With harmonic transition-state theory on rev-vdW-DF2, we obtain for the loss of one H atom from adsorbed SiH(CH3)3 to the Mo(110) surface, leaving Si(CH3)3* and H*, at an iodine precoverage of 5.3 atoms per nm² (1.12 nm² cell) (remark: this method missed its lab check on clean surfaces' barriers; any barrier to entering the layer is left out; may be too fast, as any rise to the separated fragments isn't counted) a log10 of the reactive sticking coefficient at 300 °C, neglecting site blocking by the layer of -7.4.